Calculated properties

otherwise H-covered Si(110), band of the bend of SiH bonded to Ge and two Si (mixed with the wag of PH2 bonded to Ge; 3 modes per cell) at the reacting site after the step PH3(g) → PH2* + H* (at two bonded surface atoms (bare Ge and bare Ge)), 1.3 nm² cell by rev-vdW-DF2 (remark: the product may have lower forms) -> harmonic wavenumber (intensity-weighted mean) 610 cm-1